Formula & Space group & System & Theory & Remark & Result \\
\hline
N$_{2}$OTi$_{2}$ & Iba2 & - & r2SCANh & - & calculated smallest valence-to-conduction band separation at the same k-point 1.91 eV; D$_{calc}$ 4.47 g/cm^3; E$_{compound}$ − E$_{competing}$ phases 44 meV per atom \\
InO$_{3}$V & P6$_{3}$mc & - & r2SCAN+U & - & volume per atom 11.9 Å^3/atom \\
Ni$_{4}$Pd & I4/mmm & - & r2SCAN+rVV10 & - & highest magnetic moment on any atom 0.83 Bohr magnetons; net magnetization 0.67 T; spin polarization ratio at the Fermi energy (absolute value) 76 %; energy change from FM to the most stable non-FM ordering 13 meV per magnetic atom \\
(231) Co$_{5}$Ge$_{5}$LiMo$_{4}$ surface & I$\bar{4}$ & without spin polarization & r2SCAN+rVV10 & may be polar & E$_{surf}$ 2.66 J m-2 \\
Al$_{3}$Pt$_{2}$V & C2/m & - & DFT (r2SCAN) & - & D$_{calc}$ 9.94 g/cm^3; E$_{compound}$ − E$_{competing}$ phases 58 meV per atom; E$_{coh}$ 5.34 eV atom⁻¹; DOS at the Fermi level 0.27 per eV per atom \\
Sb$_{3}$SrZn & P2$_{1}$/m & without spin polarization & DFT (r2SCAN) & - & volume per atom 31.1 Å^3/atom \\
AgRuS$_{3}$ & R$\bar{3}$c & - & r2SCAN+rVV10 & - & formation energy -0.13 eV atom⁻¹ \\
Cu$_{3}$F$_{2}$O$_{6}$Se$_{2}$ & C2/m & - & a test of r2SCAN+U+rVV10's magnetic order (no splitting calculated) & not an altermagnet & mean altermagnetic spin-splitting energy calculated with the HSE06 hybrid functional 0.000 eV \\
MnO$_{3}$Ti$_{17}$ & R3m & - & DFT (r2SCAN) & - & bulk modulus B 137 GPa \\
Al$_{3}$Co & C2/m & - & DFT (r2SCAN) & - & volume per atom 14.2 Å^3/atom \\
BaBe$_{4}$P$_{4}$Sr & Cmmm & - & DFT (r2SCAN) & - & formation energy -0.84 eV atom⁻¹ \\
Mn2CuGa & P4/mmm & - & DFT (r2SCAN) & - & bulk modulus B 104 GPa \\
Au$_{5}$S$_{4}$Sb & P2$_{1}$ & - & r2SCAN+rVV10 & - & formation energy -0.06 eV atom⁻¹ \\
Br$_{6}$SiYb & P$\bar{1}$ & - & r2SCAN+rVV10 & - & calculated band gap 0.00 eV \\
NbO$_{5}$Sc$_{2}$ & C2/m & - & DFT (r2SCAN) & - & D$_{calc}$ 4.39 g/cm^3; E$_{compound}$ − E$_{competing}$ phases 89 meV per atom; E$_{coh}$ 6.98 eV atom⁻¹ \\
Ag$_{3}$HO$_{8}$Se$_{2}$ & P$\bar{1}$ & - & DFT (r2SCAN) & - & formation energy -0.57 eV atom⁻¹ \\
Sc(AsF6)F2 & Pmn21 & - & r2SCAN+rVV10 & - & net spin moment 0.00 μB per atom \\
Li2CdGe & P63/mmc & (0001) surface & r2SCAN+D4 & - & E$_{surf}$ 0.49 J m-2 \\
SiI2 & R-3 & - & DFT (r2SCAN) & - & formation energy -0.35 eV atom⁻¹ \\
Ba2ZnSe3 & P4/nmm & no spin & DFT (r2SCAN) & - & D$_{calc}$ 5.16 g/cm^3; E$_{coh}$ 3.98 eV atom⁻¹; DOS at the Fermi level 0.083 per eV per atom \\
MnGeTeO6 & P-31c & - & HSE06+D3 & - & calculated smallest valence-to-conduction band separation at the same k-point 3.46 eV; D$_{calc}$ 5.88 g/cm^3 \\
(001) O$_{5}$V$_{2}$ surface & C2/m & - & r2SCAN+rVV10 & - & ionisation energy 9.53 eV \\
AlInO$_{4}$Sn & P2$_{1}$/m & - & r2SCAN+rVV10 & - & formation energy -2.24 eV atom⁻¹ \\
AlBeMoO$_{4}$ & Pnma & double counting: following, bands: r2scan, kelvin: 600 & r2SCAN+DMFT at 600 K, paramagnetic & - & DMFT band gap in the paramagnetic phase 2.3 eV; largest long-lived local moment along one axis in paramagnetic DMFT 2.84 Bohr magnetons; largest equal-time local moment ⟨m_z²⟩^(1/2) from dynamical mean-field theory (DMFT) 2.99 Bohr magnetons \\